rev-vdW-DF2 run on CH3 adsorbed on the Al/Ni-terminated (110) surface of NiAl precovered with 1.2 iPr-dad per nm², 1.64 nm² cell, iPr-dad: 1,4-diisopropyl-1,4-diazabutadiene finished: net Bader charge of the adsorbate = -0.59 e, work function change upon adsorption, ΔΦ = -0.07 eV, harmonic ν_max of the adsorbate = 2892 cm-1
HISS run on interstitial O near the interface of amorphous HfO2 on amorphous SiO2, 6.0 Å into the amorphous HfO2 from interface 1, bonded to 2 O at charge +2, bonded to 3 Hf at charge -2 (remark: one site in one model; includes a wider rearrangement of the stack; the defect moves or rebonds away from this site; not converged with the cell's size; its depth differs with its charge; the same calculation in HSE06 missed its lab check) finished: Hubbard U of the defect level, U_eff, with q = 0 as the middle charge state = 0.37 eV, Hubbard U of the defect level, U_eff, with q = -1 as the middle charge state = -0.50 eV